Computed values

rorisite (calcium chlorofluoride)
functional: r²SCAN+rVV10
bulk modulus: 62 GPa

PtSnSe [No. 198]
functional: r²SCAN+rVV10
bulk modulus: 122 GPa